First-principles data

When Ra$_2$GdSbO$_6$ (Fm$\bar{3}$m, No. 225) is calculated with r2SCAN, the μ_Gd is 6.84 μ_B.